Calculations on Hf(NEtMe)4 adsorbed on β-Si3N4(0001) with 6.0 OH and 6.0 NH per nm² (coverage 0.67 × 10¹⁴ cm⁻², molecular state) with r²SCAN+rVV10 (remark: the surface is metastable, as it has a lower form; at best metastable, as a reacted form is lower in r2SCAN+rVV10) yield a net Bader charge on the adsorbate of 0.13 e and a vacuum level shift on adsorption of -1.03 eV. Calculations on wurtzite-type GaN substituted with beryllium on 18.8% of the cation sites and compensating nitrogen vacancies on 6.25% of the nitrogen sites (stress-free, single Ga39Be9N45 special quasirandom structure, lowest-barrier path found without constraints for polarization reversal in 48 formula units) with HSE06 on r²SCAN+rVV10 geometries (remark: not checked against measurements) yield a switching barrier of 93.8 meV per formula unit. Calculations on an H atom (of a hydroxyl; nearest O at 0.981 and 1.69 Å; its O has Zn at 1.91 Å (which has 5 O), In at 2.10 Å (5 O)) at interstitial H (charge -1; as a hydroxyl; nearest metals Zn at 2.4 Å, In at 2.7 Å, Ga at 2.7 Å, Zn at 2.7 Å and In at 2.8 Å) in amorphous In-Ga-Zn oxide (In:Ga:Zn = 1:3:2) with HSE06 on r²SCAN geometries (remark: such values missed their lab check, which had only other elements; a learned potential made the glass; metals trap two of the electrons, and in HSE06 such forms are almost never as stable as charge +1; includes a lasting rearrangement of the glass) yield a quadrupole coupling C_Q of ²H of 0.236 MHz and a field-gradient asymmetry η of 0.07. Calculations on the surface reaction TiCl2_ads → TiCl_ads + Cl_ads on TiN(100), N/Ti termination with harmonic transition-state theory on RPBE//rev-vdW-DF2 (remark: the saddle has no imaginary mode on a rigid slab) yield a log10 of the forward rate constant in s⁻¹ (200 °C) of -3.6, a log10 of the forward rate constant in s⁻¹ (300 °C) of -0.7, a log10 of the forward rate constant in s⁻¹ (400 °C) of 1.3 and a log10 of the backward rate constant in s⁻¹ (300 °C, per site at unit coverages) of 10.2.